Calculated properties

1. InCuCa(10$\bar{1}$0) surface in P$\bar{6}$2m, 19.1 Å film: r2SCAN mean distance to the nearest neighbour 2.838 Å, distance between the film's outermost nuclei 17.93 Å, shortest distance between two atoms 2.699 Å
2. PdCrP(10$\bar{1}$0) surface in P$\bar{6}$2m, 5.5 Å film: PBEsol mean distance to the nearest neighbour 2.366 Å, distance between the film's outermost nuclei 3.995 Å, shortest distance between two atoms 2.342 Å
3. Cu$_{5}$YLa$_{4}$(110) surface in P4/mmm, 5.0 Å film: r2SCAN mean distance to the nearest neighbour 2.791 Å, distance between the film's outermost nuclei 2.889 Å, shortest distance between two atoms 2.695 Å
4. Hg$_{2}$La(11$\bar{2}$0) surface in P6/mmm, 12.5 Å film: r2SCAN mean distance to the nearest neighbour 3.071 Å, distance between the film's outermost nuclei 10.53 Å, shortest distance between two atoms 2.851 Å
5. GaInS$_{2}$Se in Cmc2$_{1}$, 2D slab, 3 layers: HSE06+D3 mean distance to the nearest neighbour 2.350 Å
6. Be$_{2}$RaP$_{2}$(100) surface in I4/mmm, 5.6 Å film: HSE06 mean distance to the nearest neighbour 2.369 Å, distance between the film's outermost nuclei 3.972 Å, shortest distance between two atoms 2.092 Å
7. In$_{2}$Y$_{3}$La, (110) slab, about 9 Å thick ({10-10} on the underlying hexagonal axes), with Pb for the outermost In: PBEsol mean distance to the nearest neighbour 3.079 Å, height between the outermost atoms 7.677 Å, distance from a replaced site to the nearest atom of the rest of the film 3.098 Å
8. Sr2Cu3Al6, (10-10) film, about 13 Å thick (on the ordered crystal's own axes), with Ni for the outermost Cu: PBEsol mean distance to the nearest neighbour 2.554 Å, height between the outermost atoms 11.21 Å, distance from a replaced site to the nearest atom of the rest of the film 2.292 Å
9. SnAuNiSb(11$\bar{2}$0) surface in P3m1, 8.2 Å film: r2SCAN mean distance to the nearest neighbour 2.572 Å, distance between the film's outermost nuclei 6.324 Å, shortest distance between two atoms 2.492 Å
10. Sn$_{3}$Au$_{3}$K(010) surface in Pmmn, 11.5 Å film: r2SCAN mean distance to the nearest neighbour 2.853 Å, distance between the film's outermost nuclei 10.75 Å, shortest distance between two atoms 2.705 Å
11. NaSnBr3 in Cmc21, #36, sheet, 2 layers: r²SCAN+rVV10 mean distance to the nearest neighbour 2.852 Å, height between the outermost atoms 17.40 Å, mean spacing of the layers 10.21 Å
12. MgY2Ag in P4/mmm, (110) surface, 5.2 Å film: r2SCAN mean distance to the nearest neighbour 3.013 Å, distance between the film's outermost nuclei 2.943 Å, shortest distance between two atoms 2.928 Å
13. MnCo4Ni4, (100) film, about 11 Å thick (on the ordered crystal's own axes), with Fe for the outermost Ni: PBEsol mean distance to the nearest neighbour 2.403 Å, height between the outermost atoms 9.915 Å, distance from a replaced site to the nearest atom of the rest of the film 2.400 Å
14. Pd$_{2}$LaGeSb(110) surface in P4/nmm, 8.9 Å film: r2SCAN mean distance to the nearest neighbour 2.677 Å, distance between the film's outermost nuclei 7.379 Å, shortest distance between two atoms 2.436 Å
15. PdPtTeSe$_{3}$(010) surface in Pc, 6.0 Å film: PBEsol mean distance to the nearest neighbour 2.466 Å, distance between the film's outermost nuclei 5.563 Å, shortest distance between two atoms 2.423 Å
16. ZnRuLa, (10$\bar{1}$0) slab, about 12 Å thick (on the ordered crystal's own axes), with Y for the outermost La: PBEsol mean distance to the nearest neighbour 2.660 Å, height between the outermost atoms 10.60 Å, distance from a replaced site to the nearest atom of the rest of the film 2.668 Å
17. PdMg$_{2}$(101) surface in I4/mcm, 8.4 Å film: r2SCAN mean distance to the nearest neighbour 2.651 Å, distance between the film's outermost nuclei 6.816 Å, shortest distance between two atoms 2.613 Å
18. Ga$_{3}$Ta$_{5}$, (100) slab, about 10 Å thick, with Al for the outermost Ga: PBEsol mean distance to the nearest neighbour 2.632 Å, height between the outermost atoms 8.983 Å, distance from a replaced site to the nearest atom of the rest of the film 2.661 Å
19. Mg3Y3CuZn2 in P-62m, (10-10) surface, 12.8 Å film: r2SCAN mean distance to the nearest neighbour 2.842 Å, distance between the film's outermost nuclei 11.38 Å, shortest distance between two atoms 2.714 Å
20. PtTaSe$_{3}$Te in Cm, 2D slab, 4 layers: r²SCAN+D3(BJ) mean distance to the nearest neighbour 2.543 Å, height between the outermost atoms 22.47 Å, mean spacing of the layers 6.320 Å
21. CuNi$_{3}$Fe$_{2}$(110) surface in P4/mmm, 5.3 Å film: r2SCAN mean distance to the nearest neighbour 2.453 Å, distance between the film's outermost nuclei 3.539 Å, shortest distance between two atoms 2.437 Å
22. PbHfCa$_{2}$O$_{6}$(010) surface in P2$_{1}$/c, 5.8 Å film: HSE06 mean distance to the nearest neighbour 2.066 Å, distance between the film's outermost nuclei 4.979 Å, shortest distance between two atoms 1.928 Å
23. IrScLiSb(110) surface in F$\bar{4}$3m, 6.8 Å film: r2SCAN mean distance to the nearest neighbour 2.667 Å, distance between the film's outermost nuclei 7.569 Å, shortest distance between two atoms 2.606 Å
24. AlAuLa(100) surface in Imm2, 6.9 Å film: r2SCAN mean distance to the nearest neighbour 2.811 Å, distance between the film's outermost nuclei 4.755 Å, shortest distance between two atoms 2.584 Å